First-principles data

cubic InP in F4̄3m, no. 216, vacancy on the In sublattice, charge -2, spin 1/2, about C3v symmetry, nucleus: P with 3 In at 2.51 to 2.53 Å, 4.0 Å from the atom with the most spin, mean of 3 alike
functional: HSE06 hybrid DFT
remark: the isotropic part lacks core polarization
principal ³¹P hyperfine value (smallest in size): 36.0 MHz
principal ³¹P hyperfine value (middle in size): 36.3 MHz
principal ³¹P hyperfine value (largest in size): 51.4 MHz

zinc-blende GaP in F4̄3m, no. 216, native Ga interstitial, charge 0, spin 1/2, about Cs symmetry, nucleus: P with 4 Ga at 2.36 to 2.38 Å, 3.45 Å from the atom with the most spin, mean of 2 alike
functional: HSE06 hybrid DFT
remark: this charge is never the stable one; the state is in doubt; the isotropic part lacks core polarization
principal ³¹P hyperfine value (smallest in size): 54.7 MHz
principal ³¹P hyperfine value (middle in size): 55.4 MHz
principal ³¹P hyperfine value (largest in size): 63.8 MHz

alpha-quartz SiO₂, P on the Si site adjacent to P on the Si site, charge +1, spin 1/2, about C1 symmetry, nucleus: P with 4 O at 1.56 to 1.93 Å, part of the defect and with the most spin
functional: HSE06 hybrid DFT
remark: this charge is never the stable one; the isotropic part lacks core polarization
principal ³¹P hyperfine value (smallest in size): 3495 MHz
principal ³¹P hyperfine value (middle in size): 3521 MHz
principal ³¹P hyperfine value (largest in size): 3978 MHz

beta-Si₃N₄, C on the Si site adjacent to P on the Si site, charge 0, spin 1/2, about C1 symmetry, nucleus: P with 4 N at 1.54 to 1.69 Å, part of the defect, 3.36 Å from the atom with the most spin
functional: HSE06 hybrid DFT
remark: the isotropic part lacks core polarization
principal ³¹P hyperfine value (smallest in size): 3.53 MHz
principal ³¹P hyperfine value (middle in size): 5.64 MHz
principal ³¹P hyperfine value (largest in size): 7.20 MHz

α-Al₂O₃ in R3̄c, no. 167, P on the Al site, charge -3, spin 1/2, about C1 symmetry, nucleus: P with 2 O at 1.87 to 1.94 Å, part of the defect and with the most spin
functional: HSE06 hybrid DFT
remark: this charge is never the stable one; the isotropic part lacks core polarization
principal ³¹P hyperfine value (smallest in size): -203 MHz
principal ³¹P hyperfine value (middle in size): -207 MHz
principal ³¹P hyperfine value (largest in size): 580 MHz